Task: estimate the PBEsol result for the (100) surface of SnPtO4 in Cmmm (6.5 Å film).
Answer: CBM depth below vacuum 6.25 eV

Task: estimate the PBEsol result for the (0 1 0) face of ordered Cd0.75Hg0.25Se0.25Te0.75 in #8 (9.1 Å film).
Answer: CBM depth below vacuum 4.17 eV

When ZnSe (F-43m) is measured, the electron affinity is 4.09 eV (300 K).
Q: What does PBEsol give for the (1 0 0) face of ZnSe in #136 (10.3 Å film)?
A: The CBM depth below vacuum is 3.97 eV.

Task: estimate the r2SCAN+SOC result for the (0 1 0) face of GaAl2P2Sb in #8 (4.0 Å film).
Answer: CBM depth below vacuum 3.62 eV

Q: What does HSEsol give for the (0 1 0) face of NiV2O6 in #38 (5.3 Å film)?
A: The CBM depth below vacuum is 5.20 eV.

Q: What does PBEsol give for the (1 0 0) face of CsAg3Se2 in #12 (15.2 Å film)?
A: The CBM depth below vacuum is 3.67 eV.

Q: What does HSE06 give for the (0 0 1) face of ordered Si0.5Sn0.5 in #199 (7.1 Å film, hydrogen-capped)?
A: The CBM depth below vacuum is 3.78 eV.

Q: What does LDA give for the (10-11) face of SrMg2As2 in #164 (10.1 Å film)?
A: The CBM depth below vacuum is 2.31 eV.

Task: estimate the HSE06+D3 result for a 2D sheet of Mo3S3SeTe2 in #8 (2 layers) (remark: doubtful).
Answer: CBM depth below vacuum 3.32 eV

Q: What does HISS+SOC give for the (0 1 0) face of SrGaP in #62 (9.1 Å film)?
A: The CBM depth below vacuum is 3.29 eV.

Q: What does r2SCAN give for the (010) surface of MgBe2S3 in Cc (10.9 Å film)?
A: The CBM depth below vacuum is 2.49 eV.

Task: estimate the PBEsol result for the (11-20) face of Bi2Sb2Te3 in #166 (8.7 Å film).
Answer: CBM depth below vacuum 4.15 eV

Q: What does HSEsol give for a (110) film of ScCuSe2 (about 11 Å thick (on the ordered crystal's own axes), with Te for the outermost Se)?
A: The CBM depth below vacuum is 4.15 eV.

Q: What does HISS+SOC give for the (1 1 0) face of Ba4GeBr4 in #12 (13.5 Å film)?
A: The CBM depth below vacuum is 1.94 eV.

Q: What does PBEsol give for the (1 0 0) face of Rb2KTcO4 in #82 (9.5 Å film)?
A: The CBM depth below vacuum is 2.74 eV.

Q: What does r2SCAN give for the (11-20) face of Sc2CS in #194 (5.1 Å film)?
A: The CBM depth below vacuum is 3.42 eV.

Task: estimate the HSE06 result for the (0 1 0) face of InGa3N3As in #8 (8.7 Å film).
Answer: CBM depth below vacuum 4.26 eV

Q: What does HISS give for a (10-11) thin film of SiO2 (about 14 Å thick, with S for the outermost O)?
A: The CBM depth below vacuum is 4.76 eV.

Q: What does r2SCAN give for the (0 1 0) face of RbLiCd3O4 in #8 (5.5 Å film)?
A: The CBM depth below vacuum is 3.45 eV.

Task: estimate the PBEsol+D3(BJ) result for the (11-20) face of Ca3N2 in #164 (11.5 Å film).
Answer: CBM depth below vacuum 2.11 eV

Q: What does r2SCAN give for the (0 1 0) face of ordered In0.8Al0.2As0.6Sb0.4 in #8 (8.7 Å film)?
A: The CBM depth below vacuum is 3.81 eV.

Task: estimate the r2SCAN result for the (11-20) face of ordered Ga0.75Al0.25P0.75Sb0.25 in #160 (7.9 Å film).
Answer: CBM depth below vacuum 4.05 eV

Q: What does mBEEF give for a S dopant on a Se site in a sheet of SbSeCl (1 in 10)?
A: The CBM depth below vacuum is 4.93 eV.

Task: estimate the HSE06 result for the (100) surface of BaCuBSe3 in C2/m (5.1 Å film).
Answer: CBM depth below vacuum 2.69 eV